* Al diffusion along the coincidence interface of Cu(111) with N-terminated wurtzite AlN(000-1), lattices matched 13:9 by surface cells, in-plane rotation 13.9°, AlN lattice strained to fit by -2.2% and -2.2%: RPBE (remark: the same calculation in r2SCAN missed its lab check; an idealized interface; the cell's two interfaces act on each other across the thin layer) Em of the Al–vacancy complex on Cu sites, ∥ [-101] 1.40 eV, Em of the Al–vacancy complex on Cu sites, ∥ [1-21] 1.40 eV, barrier to aluminum migration by an interstitial or interstitialcy mechanism along [-101] 0.70 eV, barrier to aluminum migration by an interstitial or interstitialcy mechanism along [1-21] 0.70 eV